orthorhombic Cd2GeAs4(001)/tetragonal WO3(001) / r2SCAN+rVV10 / work of separation: 0.31 J/m² / minimum interfacial distance: 1.78 Å / dipole potential step across the interface: -1.88 eV
SiGe(110)/NiAl interface / r²SCAN / interfacial energy γ: 1.06 J/m²
F as an interstitial at the interface of SiO2 on Si(001), model with a dimer, 1.69×10¹⁴ per cm² / r²SCAN (remark: energies inside the insulator are largely the cost of charging the slab; a lone dopant may differ; an idealized interface; this method failed its lab check) / E_rel of an interstitial in bulk Si vs. the main interface site: 1.96 eV / E_rel of the interface interstitial vs. the main interface site: 0.00 eV / interface O-site substitution energy relative to the main interface site: 0.00 eV / energy of an interstitial in bulk SiO2 relative to the main interface site: 3.05 eV / energy at the O site in bulk SiO2 relative to the main interface site: 2.43 eV
interface of BaTi0.75Zr0.25O3 with KNbO3, coherently strained to (001)-oriented KNbO3 / a dielectric-dependent hybrid+SOC / band offset VBM(BaZr0.25Ti0.75O3) − VBM(KNbO3): 0.009 eV / calculated Eg(BaZr0.25Ti0.75O3): 3.455 eV / calculated Eg(KNbO3): 2.889 eV
cubic FeCo(110)/orthorhombic BaH2(100) stack / r2SCAN+rVV10 with HSE06 band edges (remark: this method failed a lab check: a barrier's change between two metals on one substrate) / Ec − EF at the interface: 1.21 eV / EF − Ev at the interface: 2.67 eV
cubic HoS(100)/hexagonal WSe2(0001) / r2SCAN+rVV10 / minimum interfacial distance: 3.25 Å / dipole potential step across the interface: -1.71 eV
monolayer GaSe on VSe2 / r2SCAN+rVV10 / Wad (unrelaxed): 0.247 J/m² / interfacial separation d_int: 3.522 Å / WF of the contact: 5.224 eV / vacuum level shift on adding the 2D layer: -0.159 eV
Pm-3m RuAl(111) on R-3m YOF(0001) / r2SCAN+rVV10 / minimum interfacial distance: 2.49 Å / dipole potential step across the interface: 0.70 eV
WSeS/W0.5Mo0.5Se2 van der Waals heterostructure / r2SCAN+rVV10 with HSE06 band edges (remark: this method failed a lab check: barrier for holes) / band offset VBM(Mo0.5W0.5Se2) − VBM(WSeS): 0.451 eV
cubic AlP(110)/cubic SiC2N4(110) heterostructure / r2SCAN+rVV10 with HSE06 band edges / band offset VBM(AlP) − VBM(SiC2N4): 1.57 eV / band offset CBM(AlP) − CBM(SiC2N4): -1.73 eV
cubic PdAs2(110)/hexagonal NiAs(10-10) / r2SCAN+rVV10 / work of separation: 1.52 J/m² / minimum interfacial distance: 2.36 Å / contact potential difference V_CPD: -0.39 eV
P in place of Si at the interface of SiO2 on Si(110), graded model, 1.59×10¹⁴ per cm² / r²SCAN (remark: a nearly equal site gives another shift; includes band bending; an idealized interface; this method failed its lab check) / dopant-induced potential step at the SiO2/Si interface (positive when SiO2 bands rise relative to Si): -0.60 eV
interface of InAs with GaSb0.875As0.125, coherently strained to (001)-oriented InAs / HSE06+SOC / band offset CBM(GaAs0.125Sb0.875) − CBM(InAs): 0.730 eV / band offset VBM(InAs) − VBM(GaAs0.125Sb0.875): -0.542 eV / calculated Eg(InAs): 0.300 eV / calculated Eg(GaAs0.125Sb0.875): 0.487 eV
P63/mmc Ti3AlC2(0001) on P42/nmc ZrO2(001) / r2SCAN+rVV10 with HSE06 band edges (remark: this method failed a lab check: a barrier's change between two metals on one substrate) / Ec − EF at the interface: 0.63 eV / EF − Ev at the interface: 5.07 eV
Re(0001)/zircon-structured YVO4(100) / r2SCAN+rVV10 with HSE06 band edges / Ec − EF at the interface: 0.47 eV
hexagonal Sr(0001)/trigonal Nd2O3(0001) stack / r2SCAN+rVV10 with HSE06 band edges (remark: this method failed a lab check: a barrier's change between two metals on one substrate; 4f levels left out) / Ec − EF at the interface: 0.92 eV / EF − Ev at the interface: 4.36 eV
Fd-3m MgAl2O4(100) on Im-3m Fe(100) / r2SCAN+rVV10 (remark: this method missed its lab check) / static dielectric constant κ of the film's parent bulk crystal perpendicular to the interface: 7.88 / optical permittivity ε_opt of the film material (bulk crystal, along the film normal): 2.94
hexagonal Ti2AlC(0001)/orthorhombic Ca2Sn(100) stack / r2SCAN+rVV10 with HSE06 band edges (remark: this method failed a lab check: a barrier's change between two metals on one substrate) / Ec − EF at the interface: -0.05 eV / EF − Ev at the interface: 0.43 eV
cubic SiC2N4(110)/cubic AlAs(110) / r2SCAN+rVV10 / work of separation: 0.77 J/m² / minimum interfacial distance: 1.86 Å / dipole potential step across the interface: 0.89 eV
Ga2AsSb(110)/NbB interface / r2SCAN with HSE06 band edges (remark: this method failed its lab check) / Ec − EF at the interface: 0.06 eV / EF − Ev at the interface: 0.36 eV
orthorhombic InS(100)/cubic TlBr(110) heterostructure / r2SCAN+rVV10 with HSE06 band edges / band offset VBM(InS) − VBM(TlBr): -1.48 eV / band offset CBM(InS) − CBM(TlBr): -1.44 eV
P-1 HfZrO4(101) [baddeleyite (-101)] on P42/n Ag4SiO4(111) / r2SCAN+rVV10 with HSE06 band edges / band offset VBM(HfZrO4) − VBM(Ag4SiO4): -1.87 eV / band offset CBM(HfZrO4) − CBM(Ag4SiO4): 1.70 eV
monolayer PtS2 in contact with Td-WTe2 / r2SCAN+rVV10 with HSE06 band edges (remark: this method failed a lab check: a barrier's change between two contacts, against spectra) / Ec − EF at the interface: 0.608 eV / EF − Ev at the interface: 2.043 eV
interface of PbHfO3 with Pb0.5Sr0.5SnO3, coherently strained to (001)-oriented PbHfO3 / a dielectric-dependent hybrid+SOC (remark: this method failed a lab check: barrier for electrons) / band offset CBM(Sr0.5Pb0.5SnO3) − CBM(PbHfO3): -0.688 eV